First-principles data

- S-covered Ag(111) at a coverage of 4.6 S atoms/nm², starting from the clean surface, removal of one surface atom as Ag(g), periodic surface cell, 0.86 nm² in area: rev-vdW-DF2//r2SCAN+rVV10 (remark: not checked against measurements; a rebuilt layer, which a real surface needn't reach; an upper bound) minimum removal energy over the sites sampled, any ligands coming from the surface 2.90 eV
- Si(100)-p(2×2) + 6.8 N/nm², adsorbed on the bare buckled-dimer surface, removal of one surface atom as Si(g), periodic surface cell, 1.18 nm² in area: RPBE//r2SCAN+rVV10 (remark: not checked against measurements; a rebuilt layer, which a real surface needn't reach; an upper bound) minimum removal energy over the sites sampled, any ligands coming from the surface 4.59 eV